| formula | space group | method | elastic stiffness constant C44 [GPa] | Poisson's ratio from the Hill-averaged bulk and shear moduli | empirical-model Hv [GPa] | aggregate compressional wave velocity V_P [km s⁻¹] | aggregate shear-wave velocity V_S [km s⁻¹] | Debye temperature from elastic wave velocities [K] |
|---|---|---|---|---|---|---|---|---|
| trigonal Al₂AsSb | P3m1 | LDA+SOC | 26.66 | 0.277 | 5.035 | 5.122 | 2.846 | 321.6 |
| trigonal SnSi₅Ge₆ | P3m1 | GFN1-xTB (tight binding) | 29.68 | 0.298 | 5.069 | 5.384 | 2.886 | 333.3 |